| Crystal | Space group | System | Theory | Oxygen adsorption energy calculated with the r²SCAN functional [eV] |
|---|---|---|---|---|
| Co4 Ir1 Pt4(0 0 1) | C2/m, #12 | slab: large | r2SCAN | 1.25 |